According to RPBE//rev-vdW-DF2, cyclic CH₂CH₂CH₂CH₂CH₂CH₂CH₂CH₂ adsorbed on the Ru(0001) surface (remark: the same calculation in rev-vdW-DF2 missed its lab check) has an adsorption energy (negative if bound) of 0.54 eV and a formation energy (against CH4(g) and H2(g)) of 7.34 eV.

At the r2SCAN+rVV10//rev-vdW-DF2 level, CH₂CHCHCH₂ adsorbed on C54-TiSi₂(111) with Si termination (remark: the same calculation in rev-vdW-DF2 missed its lab check) shows an adsorption energy (negative if bound) of -1.35 eV and a formation energy (against CH4(g) and H2(g)) of 4.00 eV.

According to r2SCAN+rVV10, atomic N adsorbed on dried amorphous SiO2, with strained, exposed Si and 1.4 free OH per nm² (coverage 0.69 per nm²) (remark: this method missed its lab check; one small patch, and a learned potential made the glass; the surface is metastable, as it has a lower form; a bond of the surface opens) has an adsorption energy (negative if bound) of -1.75 eV and an adsorption energy (against half a free N2 molecule) of 3.05 eV.

At the r2SCAN+rVV10 level, InMe3 adsorbed on Si(110), with one H on each top Si atom (coverage 0.80 per nm², intact) (remark: not checked against measurements) shows an adsorption energy (negative if bound) of -0.46 eV.

At the HSE06-D3//r2SCAN+rVV10 level, iPrOH adsorbed on β-Si3N4(0001) with 6.0 OH and 6.0 NH per nm² (coverage 0.67 per nm², intact) (remark: not checked against measurements; the surface is metastable, as it has a lower form) shows an adsorption energy (negative if bound) of -0.82 eV.

At the RPBE//rev-vdW-DF2 level, Al(CH3)3 adsorbed on Al/Ni-terminated NiAl(110) precovered with 1.2 iPr-amd per nm² (1.64 nm² cell, iPr-amd: N,N'-diisopropylacetamidinate) (remark: the same calculation in rev-vdW-DF2 missed its lab check on clean surfaces) shows an adsorption energy (negative if bound) of 1.22 eV.

According to r2SCAN+rVV10, MeOH adsorbed on Si0.5Ge0.5(100)-(2×1), with one H on each dimer atom (coverage 0.82 per nm², intact) (remark: not checked against measurements; one random arrangement of the alloy) has an adsorption energy (negative if bound) of -0.31 eV.

At the rev-vdW-DF2 level, CH3N(CH3)CH2C(CH3)O adsorbed on Ni(111) (remark: this method missed its lab check) shows an adsorption energy (negative if bound) of -1.60 eV and a formation energy (against CH4(g), H2O(g), NH3(g) and H2(g)) of 3.82 eV.